According to DFT (PBEsol), HfZrTi2O8 (P2, no. 3) has a lattice parameter along the a axis of 5.468 Å, a b-axis lattice constant of 5.481 Å, a cell length c of 5.745 Å, a mass per unit volume of 5.390 g/cc, a ⟨d_NN⟩ of 1.946 Å and a lattice angle β of the conventional cell of 118.0 °.

According to DFT (PBEsol), S substituting for Se (10-fold site) in Y2Se2HI (Pmm2) (1 in 8) has a lattice parameter along the a axis of 3.750 Å, a b-axis lattice constant of 3.852 Å, a cell length c of 9.578 Å, a mean dopant–neighbour distance over the 10 closest atoms of 2.897 Å and a change in cell volume per atom of -0.857 %.

According to DFT (PBEsol), a (010)-oriented TiVSi4 surface (Amm2, no. 38) (t_film = 3.5 Å) (remark: doubtful: it includes the strain energy of another functional's geometry) has a specific surface energy of 2.27 J/m2.

At the r²SCAN+D3(BJ)-ATM level, the point defect Sn_V in Na3VO4 (I-42m, no. 121) (1 of 4 replaced) shows a total magnetization of the cell of 0.981 Bohr magnetons and a maximum local spin moment of 0.200 Bohr magnetons.

At the DFT (PBE) level, a (110)-oriented Cu2InAl3 surface (Fmm2, no. 42) (t_film = 6.5 Å) (remark: doubtful: it includes the strain energy of another functional's geometry) shows a specific surface energy of 0.96 J/m2.

According to DFT (PBE), a (100)-oriented LaRhGe3 surface (I4mm, no. 107) (t_film = 6.7 Å) has a specific surface energy of 0.93 J/m2.

At the r2SCAN meta-GGA level, the neutral point defect Va_Sn in Si3Ge2Sn (P3m1, no. 156) (24-atom cell, chemical potentials of the pure elements) (remark: doubtful: it includes the strain energy of another functional's geometry) shows a defect formation enthalpy ΔH_f of 2.08 eV.

According to PET-OMat-S (machine-learned potential), Ga substituting for Al in In3Al3SbP2As3 (P31m) (1 in 9) has a ΔE_sub of 0.31 eV.

According to DFT (PBEsol), CuGaS2 (Pmn21, no. 31) has a density of electronic states g(E) within roughly 0.4 eV on either side of the Fermi level of 0.043 states/eV per atom.

According to DFT (PBE), a (10-10)-oriented FePd surface (R-3m, no. 166) (t_film = 5.5 Å) has a density of electronic states g(E) within roughly 0.2 eV on either side of the Fermi level of 0.933 states/eV per atom, an electron spin polarization in an energy window around E_F of -63.00 % and a maximum local spin moment of 3.042 Bohr magnetons.

According to PET-OMAD-S (machine-learned potential), LaCu2Sn2 (P4/nmm, no. 129) has a ΔE_f of -0.48 eV per atom.

According to optB88-vdW, a neutral Ga interstitial in InGaAl2N4 (Cm) (32-atom cell, from the pure elements) (remark: doubtful: it includes the strain energy of another functional's geometry) has a defect formation enthalpy ΔH_f of 7.65 eV.

According to revPBE, TiTaSi4 (C2/m, no. 12) has a density of electronic states g(E) within roughly 0.4 eV on either side of the Fermi level of 0.412 states/eV per atom.

At the PBE+rVV10L level, a freestanding sheet of 3R-TaS2 (number of layers: 1) shows a cleaving energy of 0.30 J/m2.

At the DFT (PBEsol) level, Al3Co (Pm-3m, no. 221) shows a bulk elastic modulus of 136 GPa.

At the optB88-vdW level, TaNb3 (Fm-3m, no. 225) shows a density of electronic states g(E) within roughly 0.4 eV on either side of the Fermi level of 1.375 states/eV per atom and a ΔE_mix vs. Im-3m Nb and Im-3m Ta of 1.035 meV per atom.